{"formula": "monoclinic CdHgS4SnZn", "sg": "Pm", "xc": "GGA-PBEsol", "remark": "without LO-TO splitting", "highest phonon wavenumber at q = 0 (without LO–TO splitting) [cm⁻¹]": 316}
{"formula": "Ba2Y2LiAg3", "sg": "I4mm", "case": "-0.5% uniaxial strain along [001]", "xc": "r²SCAN", "remark": "without LO-TO splitting", "highest phonon wavenumber at q = 0 (without LO–TO splitting) [cm⁻¹]": 295}
{"formula": "orthorhombic Hg2SeTe2Zn", "sg": "Imm2", "case": "-2.4% uniaxial strain along [100]", "xc": "GGA-PBEsol", "remark": "without LO-TO splitting", "highest phonon wavenumber at q = 0 (without LO–TO splitting) [cm⁻¹]": 183}
{"formula": "hexagonal AsBeNa", "sg": "P-6m2", "xc": "LDA", "remark": "without LO-TO splitting", "highest phonon wavenumber at q = 0 (without LO–TO splitting) [cm⁻¹]": 604}
{"formula": "LaRh2Si2N", "sg": "I4/mmm", "case": "+4.5% biaxial strain in the (100) plane", "xc": "HSE", "remark": "without LO-TO splitting", "highest phonon wavenumber at q = 0 (without LO–TO splitting) [cm⁻¹]": 821}
{"formula": "tetragonal tetrapalladium sulfide", "sg": "P-42_1c", "case": "+2.4% uniaxial strain along [100]", "xc": "PET-OMat-S (machine-learned potential)", "remark": "without LO-TO splitting", "highest phonon wavenumber at q = 0 (without LO–TO splitting) [cm⁻¹]": 297}
{"formula": "rhombohedral As5BGa4", "sg": "R3m", "xc": "GGA-PBEsol", "remark": "without LO-TO splitting", "highest phonon wavenumber at q = 0 (without LO–TO splitting) [cm⁻¹]": 616}
{"formula": "Y2Mn2CoNiGe4", "sg": "C222", "xc": "MACE-MPA-0 (machine-learned potential)", "remark": "without LO-TO splitting", "highest phonon wavenumber at q = 0 (without LO–TO splitting) [cm⁻¹]": 252}
{"formula": "tetragonal HfIr2Si2", "sg": "I4/mmm", "case": "on the lattice of HfNi2Si2", "xc": "r²SCAN", "remark": "without LO-TO splitting", "highest phonon wavenumber at q = 0 (without LO–TO splitting) [cm⁻¹]": 718}
{"formula": "Ge3Se4O2", "sg": "P1", "xc": "r²SCAN", "remark": "without LO-TO splitting", "highest phonon wavenumber at q = 0 (without LO–TO splitting) [cm⁻¹]": 794}
{"formula": "TiSnS3Te", "sg": "P3m1", "xc": "rVV10", "remark": "without LO-TO splitting", "highest phonon wavenumber at q = 0 (without LO–TO splitting) [cm⁻¹]": 326}
{"formula": "L12 Pd3Pt", "xc": "GGA-PBEsol", "remark": "without LO-TO splitting", "highest phonon wavenumber at q = 0 (without LO–TO splitting) [cm⁻¹]": 224}